Calculated properties

crystal  space group  system  functional  result  experiment
magnesium metasilicate post-perovskite  -  -  HSE06  calculated band-gap energy 7.03 eV  MgSiO3 (enstatite, Pbca): band gap 8.8 eV (300 K, normal-incidence specular reflectance)
sodium cuprate(III)  No. 12  -  HSE06  calculated band-gap energy 2.45 eV  -
cesium bismuthide  No. 221  -  HSE06  density ρ 2.20 g/cc; E_compound − E_competing phases 160 meV/atom  Cs3Bi (cubic, Fd-3m): density 5.01 g/cm³ (calculated from crystal structure)
Li₄Zr₉N₁₂  No. 12  -  r2SCAN  cell volume per atom 11.8 Å³/atom  -
Tc₂P  No. 62  (101) slab  r2SCAN  surface energy per unit area 2.02 J m-2  -
CuAl3PN5  C2221  -  r2SCAN  ε∞ (r2SCAN) 4.95  -
CuSbSe  No. 62  -  r2SCAN  net spin moment 0.00 μB/atom  -
Cu₂MoO₄  No. 88  -  r2SCAN+U  net spin moment 0.00 μB/atom  -
Zr₃WReOsSi₃  No. 6  (211̄) slab  r2SCAN  surface energy per unit area 2.48 J m-2  -
Ra₂InSb₂F  No. 132  (101) slab  r2SCAN+rVV10  surface energy per unit area 0.59 J m-2  -
YCo₂Al  No. 51  -  r2SCAN  calculated band-gap energy 0.00 eV  -
HoCo2Ga  Pmma  -  r2SCAN  cell volume per atom 16.1 Å³/atom  -